Simulation summary

| crystal | space group | functional | reflectance at 450 nm [%] | reflectance at 550 nm [%] | reflectance at 633 nm [%] | reflectance at 650 nm [%] |
|---|---|---|---|---|---|---|
| Ba3Au3As2 | Cmcm | r2SCAN+rVV10 | 41 | 41 | 42 | 42 |